First-principles data

At the BEEF-vdW level, ZnSi3 (P-6m2) shows an energy of formation of 0.47 eV/atom.
At the vdW-DF-C09 level, BaAl2TiO6 (R-3) (remark: doubtful: it includes the strain energy of another functional's geometry) shows an energy of formation of -3.38 eV/atom.
At the r²SCAN level, ZrNbVN3 (Cm) shows an energy of formation of -1.31 eV/atom.
According to SevenNet-l3i5 (machine-learned potential), Cd4Zn3S6Se (R3m) has an energy of formation of -0.68 eV/atom.